Computed values

| Compound | Space group | Case | Theory | Remark | Energy of formation [eV] |
|---|---|---|---|---|---|
| scheelite-type SrWO4 | - | neutral missing O atom, 24-atom simulation cell, with respect to the elemental phases | DFT (PBEsol) | - | 5.52 |
| Hf4Zr4C3N5 | P1, no. 1 | neutral missing C atom (next to 3 Hf and 3 Zr), 32-atom simulation cell, with respect to the elemental phases | DFT (PBEsol) | - | 1.52 |
| LiGaSiO4 | C2/m, no. 12 | neutral missing O atom (4-fold site), 28-atom simulation cell, with respect to the elemental phases | DFT (PBEsol) | - | 5.22 |
| NiAs-type SnCu | - | neutral missing Cu atom, supercell size: 32 atoms, chemical potential limit: Cu-rich | MACE-MPA-0 (machine-learned potential) | - | 0.47 |
| InAl2As2P | P3m1, no. 156 | neutral P antisite on the As site (next to 3 Al and 1 In), 54-atom simulation cell, with respect to the elemental phases | DFT (PBEsol) | - | -0.14 |
| PdTe2 | P-3m1 | neutral B interstitial, 27-atom cell, Te-rich | DFT (PBEsol) | - | 2.20 |
| half-Heusler ZrPdSn | - | neutral O interstitial, 24-atom simulation cell, with respect to the elemental phases | LAK | doubtful: it includes the strain energy of another functional's geometry | -1.06 |
| YScTa2O8 | P2 | neutral O interstitial, 24-atom cell, from the pure elements | MACE-MPA-0 (machine-learned potential) | - | 1.39 |
| Ta3Ti | Fm-3m | neutral Ti vacancy, 32-atom cell, Ti-rich | DFT (PBE) | doubtful | 2.21 |
| HfZrSe4 | - | neutral Hf vacancy in a sheet, 36-atom cell, from the pure elements | SevenNet-l3i5 (machine-learned potential) | - | 6.70 |
| InGa2Al3N6 | P3m1 | neutral Al-on-In antisite, 48-atom cell, from the pure elements | PET-OMat-S (machine-learned potential) | - | -3.64 |
| HfO2 | Pca2_1, no. 29 | neutral missing O atom (3-fold site), supercell size: 24 atoms, chemical potential limit: O-rich | r2SCAN meta-GGA | - | 6.86 |
| rock-salt VC | Fm-3m, no. 225 | neutral H interstitial, supercell size: 32 atoms, chemical potential limit: C-rich | revTPSS | doubtful: it includes the strain energy of another functional's geometry | 1.96 |
| Si2CN4 | Aea2, no. 41 | neutral H interstitial, 28-atom simulation cell, with respect to the elemental phases | DFT (PBE) | - | 2.71 |
| Ba2ZrHfO6 | P4/mmm | neutral Ba interstitial, 30-atom cell, from the pure elements | DFT (PBEsol) | doubtful | 10.59 |
| GaAlAs2 | Cm, no. 8 | neutral missing Al atom (site 1 of 3), 36-atom simulation cell, with respect to the elemental phases | r2SCAN meta-GGA | - | 4.33 |
| ScInAlN3 | P3m1, no. 156 | neutral missing In atom, 24-atom simulation cell, with respect to the elemental phases | DFT-LDA | - | 4.55 |
| InGa2P2Sb | P3m1, no. 156 | neutral missing P atom (next to 4 Ga), 24-atom simulation cell, with respect to the elemental phases | WC | doubtful: it includes the strain energy of another functional's geometry | 2.11 |
| SnGe3 | P3m1 | neutral H interstitial, 36-atom cell, Ge-rich | r2SCAN meta-GGA | - | 1.21 |
| Cd4S3Se | P3m1, no. 156 | neutral missing Se atom, 32-atom simulation cell, with respect to the elemental phases | DFT (PBE) | doubtful: it includes the strain energy of another functional's geometry | 2.34 |
| HfZrN2 | P4/mmm, no. 123 | neutral missing Zr atom, +1% biaxial (001) strain, 32-atom supercell, elemental reference states | r2SCAN+rVV10 | doubtful | 2.77 |
| Sb2Se2Te | - | neutral Te-on-Sb antisite (next to 3 Se and 3 Te) in a sheet, 35-atom cell, from the pure elements | PET-OMAD-S (machine-learned potential) | - | 0.83 |
| Si3C2Ge | Pmm2, no. 25 | neutral missing Si atom (site 3 of 4), 24-atom simulation cell, with respect to the elemental phases | revPBE | doubtful: it includes the strain energy of another functional's geometry | 0.14 |
| ScCu2GaO4 | P-3m1, no. 164 | neutral Sc antisite on the Cu site, 32-atom simulation cell, with respect to the elemental phases | r2SCAN+D3(BJ)-ATM | - | -1.26 |